Calculations on the Te_O defect in baddeleyite-type hafnium dioxide (charge +1, spin 1/2, on the O site with 3 Hf at a mean 2.08 Å, about C1 symmetry, nucleus: Te with 2 O at 2.43 to 2.63 Å and 4 Hf at 2.58 to 2.93 Å, part of the defect and with the most spin) with DD-PBE0 on HSE06 geometries (remark: this charge is never the stable one) yield a net unpaired spin inside the atomic Voronoi polyhedron of 0.464 electrons.